We ran RPBE//rev-vdW-DF2 on the reaction Ir(CH2CHCH2)2* → Ir(CH2CHCH2)(CH2CHCH)* + H* on Al/Ir-terminated IrAl(110) (remark: this method puts whole depositions too far uphill; a bond is so stretched that an adsorbate may be little more than its pieces) and found that its reaction energy relative to isolated adsorbed species, without coadsorbate interactions is -0.93 eV.

We ran r²SCAN+rVV10 on the band of the bend of SiH bonded to three Si (2 modes per cell) at the reacting site after the step NH3(g) → NH2* + H* (at the two atoms of one dimer (bare Si and bare Si)) on Si(001)-2×1 surface without adsorbates (cell area 2.4 nm²) (remark: not checked against measurements; this method's intensities are noisy on Si and Ge, and weak ones by twofold or more; the product may have lower forms) and found that its infrared band strength per cell for out-of-plane polarisation is 0.8 km/mol.

When a Ga atom (bonded to 5 O at 1.84 to 2.29 Å) in a-In–Ga–Zn–O with cation ratio In:Ga:Zn = 1:1:2 (quenched sample no. 1, free of defects) is calculated with r²SCAN with semicore states (remark: such values missed their lab check; a learned potential made the glass), the C_Q(⁷¹Ga) is 24.7 MHz.

When a single Ru adatom on Rh(111) under 3% of biaxial tension is calculated with DFT-PBEsol (remark: functionals disagree on its spin), the shortest interatomic distance to Rh at the top of the lowest hopping barrier is 2.30 Å, the Δz from the clean surface's topmost atom, at the saddle point of the hop with the lowest activation energy is 1.66 Å, the q_Bader at the saddle point of the easiest hop is 0.18 e and the absolute Hirshfeld spin moment of the adatom at the saddle point of the easiest hop is 1.59 Bohr magnetons.

We ran r²SCAN+rVV10 on bixbyite In₂O₃(111) with 3.4 bridging OH nm⁻², after Br substitution of 0.6 OH nm⁻² (1.78 nm² surface cell) and found that its mean atoms-in-molecules (AIM) charge by Bader partitioning for added Br with In coordination number 2 is -0.64 e and its average Br–In distance for added Br with 2 bonded In neighbours is 2.858 Å.

When a Zr atom (in C9H17N2Zr; bonded to 2 N and 5 C, and to 2 O of the surface) of the adsorbed product of the step O-H* + ZrCp(NMe2)3 → O-Zr(C5H5)(NMe2)2* + HNMe2 on hydroxylated (1̄11) face of monoclinic-phase ZrO₂ bearing 4.5 bridging OH groups per square nanometer (coverage 0.75 × 10¹⁴ cm⁻²) is calculated with r²SCAN ΔSCF on r²SCAN+rVV10 geometries (remark: its lab check passed, but had no case like this; the product may have lower forms; less sure for a transition metal in a compound), the ΔE_B(Zr 3d5/2) relative to the substrate line is -0.43 eV, the Zr 3d5/2 CLS in the initial-state approximation, relative to the substrate peak is -0.23 eV and the core-hole screening contribution to the Zr 3d5/2 BE shift relative to the substrate signal is -0.20 eV.

We ran HSE06 ΔSCF on r²SCAN+rVV10 geometries on an N atom (in C4H11NSi; bonded to 2 C and Si; accepting an H bond from O) of the adsorbed product of the step O-SiH2(NEt2)* + H → O-SiH(NEt2)* + H2 (earlier: SiH2(NEt2)2 binds at O-H and loses NEt2 as HNEt2) on α-cristobalite SiO₂(101) surface with 4.9 single silanol groups per nm² (coverage 0.61 × 10¹⁴ cm⁻²) (remark: its lab check passed, but had no case like this; the product may have lower forms) and found that its N 1s binding energy (referenced to the vacuum level of the adsorbate-free surface, calibrated to one measured line) is 404.40 eV.

When the elementary step W(C₂H₄)* + * → W* + C₂H₄* on W(110) is calculated with optB88-vdW//rev-vdW-DF2 (remark: the same calculation in rev-vdW-DF2 missed its lab check), the transition-state energy relative to the adsorbed reactant is 0.34 eV.

We ran PBEsol on r²SCAN+rVV10 geometries on substitutional Y on the Zr site with a paired O vacancy at the 180° domain boundary on the (010) plane in polar Pca2₁ ZrO₂ (tetragonal distortion in antiphase across a Pbca-like boundary, polar layers not offset, net charge +1, pair at nonpolar parent coordinates (0, 0, 0) and (-0.25, -0.25, -0.25), O site of coordination number 3, 54 Å² of boundary per pair, boundary motion with O traversing the cation plane) (remark: not checked against measurements) and found that its energy barrier for moving the defect-free domain wall over the same wall area is 0.650 eV.

We ran binary-encounter-Bethe (BEB) theory on Hartree-Fock orbitals with an ωB97M-V threshold on gaseous As2 (name: diarsenic) (remark: not checked against measurements) and found that its electron-impact ionization rate constant (Maxwellian EEDF, T_e = 2 eV) is 6.6e-16 m³/s, its electron-impact ionization rate constant (Maxwellian EEDF, T_e = 3 eV) is 4.3e-15 m³/s, its electron-impact ionization rate constant (Maxwellian EEDF, T_e = 5 eV) is 2.2e-14 m³/s and its electron-impact ionization rate constant (Maxwellian EEDF, T_e = 10 eV) is 8.6e-14 m³/s.

We ran DFT (r2SCAN) on an In atom (bonded to 6 O at 2.05 to 2.43 Å) (the higher in coupling of 2 such) in melt-quenched amorphous InGaZnO₄ (quench rate 3 K/ps) (quenched sample no. 4, free of defects) (remark: such values missed their lab check, which had only other elements; a learned potential made the glass) and found that its quadrupole coupling constant C_Q of ¹¹⁵In is 304 MHz and its η_Q is 0.59.

We ran optB88-vdW//r²SCAN+rVV10 on the reaction Hf(NMe2)4 → C8H23HfN4* + H* (by C-H scission; Hf(NMe2)4 = tetrakis(dimethylamido)hafnium) at a full inhibitor layer of iodoethane (bound by EtI → C2H4* + I* + ½ H2; 2.5 per nm²), less one molecule per cell, on pristine Ru(0001) (1.57 nm² supercell) (remark: not checked against measurements; the inhibitors move aside, over an unknown barrier) and found that its transition-state energy relative to the separated reactants is -0.57 eV, its transition-state energy relative to the adsorbed state is 0.25 eV and its TS energy on the inhibited surface relative to that on the uninhibited surface, each at its best site is 2.16 eV.